Simulation summary

Q: What does r2SCAN+D4 give for Bi2OS2 (P4/nmm)?
A: The calculated density is 7.60 g/cm³ and the energy above the convex hull of competing phases is -7 meV per atom.

Q: What does r2SCAN+rVV10 give for LiBa2AlSi2 (lithium barium aluminum silicide) (P-4m2)?
A: The calculated density is 3.93 g/cm³, the energy above the convex hull of competing phases is 25 meV per atom, the cohesion energy is 3.71 eV atom⁻¹ and the total DOS at the Fermi energy is 0.13 per eV per atom.

Q: What does r2SCAN meta-GGA give for zirconium thallium carbide MAX phase?
A: The calculated density is 8.92 g/cm³, the energy above the convex hull of competing phases is -64 meV per atom, the cohesion energy is 6.02 eV atom⁻¹ and the total DOS at the Fermi energy is 0.28 per eV per atom.
As measured, it has a density of 9.17 g/cm³ (M2AX (211 MAX phase), theoretical density from lattice parameters).

Task: estimate the r2SCAN+rVV10 result for RbSrCl3 (R-3).
Answer: calculated density 2.63 g/cm³, energy above the convex hull of competing phases 61 meV per atom and cohesion energy 3.97 eV atom⁻¹

Task: estimate the r2SCAN+rVV10 result for CdZn2S3 (cadmium zinc sulfide) (Cc).
Answer: calculated density 4.46 g/cm³, energy above the convex hull of competing phases 9 meV per atom and cohesion energy 3.22 eV atom⁻¹

Q: What does r2SCAN meta-GGA give for ScHf5Pd16Si7 (scandium hafnium palladium silicide) (Pmm2)?
A: The calculated density is 10.59 g/cm³, the energy above the convex hull of competing phases is 56 meV per atom, the cohesion energy is 5.45 eV atom⁻¹ and the total DOS at the Fermi energy is 0.40 per eV per atom.

Task: estimate the r2SCAN meta-GGA result for Co2OsGe4Te2 (Pc).
Answer: calculated density 8.61 g/cm³, cohesion energy 4.19 eV atom⁻¹ and total DOS at the Fermi energy 0.04 per eV per atom

Q: What does r2SCAN meta-GGA give for Fe3Au2 intermetallic (I4/mmm)?
A: The calculated density is 13.10 g/cm³, the energy above the convex hull of competing phases is 28 meV per atom, the cohesion energy is 4.14 eV atom⁻¹ and the total DOS at the Fermi energy is 0.43 per eV per atom.

Task: estimate the r2SCAN meta-GGA result for YbBe2N2 (ytterbium beryllium nitride) (I4/mcm).
Answer: calculated density 7.02 g/cm³ and cohesion energy 5.11 eV atom⁻¹

Q: What does r2SCAN+rVV10 give for Sc8Cu7 intermetallic (Pm-3m) (nonmagnetic calculation)?
A: The calculated density is 5.05 g/cm³, the cohesion energy is 4.35 eV atom⁻¹ and the total DOS at the Fermi energy is 0.751 per eV per atom.

Q: What does r2SCAN meta-GGA give for Co9Ru9InGaAl16 (Pmmm)?
A: The calculated density is 7.53 g/cm³, the energy above the convex hull of competing phases is 30 meV per atom, the cohesion energy is 5.07 eV atom⁻¹ and the total DOS at the Fermi energy is 0.28 per eV per atom.

Task: estimate the revTPSS result for orthorhombic platinum silicide (Pnma).
Answer: calculated density 12.52 g/cm³ and total DOS at the Fermi energy 0.23 per eV per atom
As measured, PtSi (Pnma) has a density of 12.4 g/cm³ (MnP type).

Q: What does r2SCAN meta-GGA give for NiPdAl2 intermetallic (Fm-3m)?
A: The calculated density is 6.97 g/cm³, the energy above the convex hull of competing phases is 61 meV per atom, the cohesion energy is 4.72 eV atom⁻¹ and the total DOS at the Fermi energy is 0.35 per eV per atom.

Q: What does DFT (PBEsol) give for Sc17Zr18Re intermetallic (P312)?
A: The calculated density is 5.34 g/cm³, the energy above the convex hull of competing phases is 58 meV per atom and the total DOS at the Fermi energy is 1.24 per eV per atom.

Q: What does r2SCAN meta-GGA give for Ti3BO (Pnma)?
A: The calculated density is 4.92 g/cm³, the energy above the convex hull of competing phases is -16 meV per atom, the cohesion energy is 6.18 eV atom⁻¹ and the total DOS at the Fermi energy is 0.39 per eV per atom.

Q: What does r2SCAN+rVV10 give for ordered Sc0.5Al0.5N (Pna2_1)?
A: The calculated density is 3.44 g/cm³, the energy above the convex hull of competing phases is 191 meV per atom and the cohesion energy is 6.16 eV atom⁻¹.